DFT results

| Compound | Space group | Case | Method | Remark | Result |
|---|---|---|---|---|---|
| MgZn3S2Te2 | P3m1 | Cu substituting for Mg (next to 3 S and 1 Te), 1 in 6 | GGA-PBEsol | doubtful | total spin magnetic moment of the cell 0.169 Bohr magnetons; highest spin magnetic moment among all atomic sites 0.035 Bohr magnetons |
| orthorhombic AlOCl | Pca2$_{1}$ | freestanding sheet, 2L | rMS-RPBEl | - | calculated band-gap energy 5.0 eV |
| monoclinic Zr$_{2}$Ti$_{2}$C$_{3}$(001) surface | C2/m | slab thickness = 15.8 Å | MS-B86bl | - | N(E) within ~0.2 eV of E$_{F}$ 0.582 states/eV per atom |
| Ca2Ir2Ni | Immm | (100) surface, 10.8 Å film | r²SCAN | - | electron work function 3.3 eV |
| orthorhombic Pt$_{2}$PdB(100) surface | Cmcm | slab thickness = 8.4 Å | GGA-PBEsol | - | electron work function 5.3 eV |
| hexagonal WRh$_{3}$ | P6$_{3}$/mmc | Pd-for-Rh substitution (PdRh), 1 in every 18 substituted | HSE | doubtful: the average over energy may be far from the value at the Fermi level itself, and can even change the other way | N(E) within ~0.4 eV of E$_{F}$ 0.535 states/eV per atom |
| monoclinic ordered Sn$_{0.0625}$Ge$_{0.9375}$ | Cm | neutral Sn on the Ge site (SnGe) (site 14 of 15), 48 atoms per supercell | GFN1-xTB (tight binding) | - | calculated E$_{LUMO}$ − E$_{HOMO}$ 0.000 eV |
| monoclinic Hf$_{2}$Zr$_{2}$VS$_{10}$ | C2/m | Ti-for-Zr substitution (Ti$_{Zr}$), 1 in every 4 substituted | HSE06+D3(BJ) | - | calculated max. energy gap near E$_{F}$ 0.988 eV; calculated E$_{LUMO}$ − E$_{HOMO}$ 0.988 eV; total spin magnetic moment of the cell 2 Bohr magnetons; highest spin magnetic moment among all atomic sites 1.080 Bohr magnetons |
| hexagonal CrRu$_{3}$ | P6$_{3}$/mmc | - | SevenNet-l3i5 (machine-learned potential) | - | arithmetic mean of the Voigt and Reuss shear moduli 81.79 GPa; Hill-averaged Young's modulus 221.7 GPa; elastic constant C$_{11}$ 361.5 GPa; elastic constant C$_{12}$ 203.8 GPa; elastic constant C$_{13}$ 181.8 GPa; elastic constant C$_{33}$ 443.7 GPa |
| hexagonal Ca$_{3}$ZnAl$_{3}$Sn$_{2}$(10-10) surface | P-62m | slab thickness = 12.6 Å | r2SCAN+SOC | - | N(E) within ~0.2 eV of E$_{F}$ 0.358 states/eV per atom |
| B6 Fe2 U1 | Immm | - | rMS-RPBEl | - | N(E) within ~0.4 eV of E$_{F}$ 0.690 states/eV per atom; spin polarisation of the electronic states near the Fermi level 25.71 %; highest spin magnetic moment among all atomic sites 1.171 Bohr magnetons |
| orthorhombic Cu$_{2}$O$_{3}$ | Cmmm | neutral native Cu interstitial (Cu$_{i}$), 30 atoms per supercell | r2SCAN+rVV10 | - | N(E) within ~0.4 eV of E$_{F}$ 0.389 states/eV per atom; spin polarisation of the electronic states near the Fermi level -21.73 %; total spin magnetic moment of the cell 8.17 Bohr magnetons; highest spin magnetic moment among all atomic sites 0.751 Bohr magnetons |
| Ag4AuSnSb2 | P-4m2 | - | r²SCAN | - | N(E) within ~0.4 eV of E$_{F}$ 0.332 states/eV per atom |
| tetragonal Sc$_{3}$Ni$_{2}$Ga | P4/mmm | - | GGA-PBEsol | - | N(E) within ~0.2 eV of E$_{F}$ 0.662 states/eV per atom |
| tetragonal BaO$_{2}$ | I4/mmm | B-for-O substitution (BO), 1 in every 16 substituted | GGA-PBEsol | - | ΔE$_{sub}$ 3.1 eV |
| monoclinic RbAgO$_{2}$(100) surface | C2/c | slab thickness = 6.5 Å | vdW-DF-C09 | - | ionization energy 2.8 eV |
| orthorhombic IrAl$_{3}$(001) surface | Cmcm | slab thickness = 16.9 Å | r²SCAN | - | electron work function 4.3 eV |
| monoclinic ordered Mo$_{2}$As$_{2.5}$P$_{0.5}$ | Cm | - | HSE | - | cell volume per atom 17 Å3/atom |
| Ni2CoRu3Si4 | P2/m | - | r²SCAN | - | mean Co–neighbor distance (10 nearest neighbors) 2.449 Å; mean Ru–neighbor distance (10 nearest neighbors) 2.506 Å |
| Fe8Ga | I4/mmm | - | r2SCAN+rVV10 | - | cell volume per atom 12 Å3/atom |
| CsCNSe | Pnma | (100) surface, 4.0 Å film | HSE | - | EA 1.5 eV |
| RhPt5In2 | Pbam | Ir substituting for Rh, 1 in 4 | r²SCAN | - | lattice parameter a 5.671 Å; lattice parameter b 11.35 Å; cell parameter along the c axis 3.978 Å; doped-site bond distance d$_{avg}$, averaged over the 12 nearest neighbours 2.820 Å; change in average atomic volume 0.071 % |
| CsRbSr2Cl6 | Cmmm | - | PBEsol+D3(BJ) | doubtful | direction-averaged hole mass m$_{h}$ (harmonic mean) 1.666 mₑ |
| orthorhombic Rb$_{2}$Cu$_{2}$TiTe$_{4}$ | C222 | Se-for-Te substitution (SeTe), 1 in every 16 substituted | r²SCAN | - | calculated max. energy gap near E$_{F}$ 1.136 eV; calculated E$_{LUMO}$ − E$_{HOMO}$ 1.136 eV |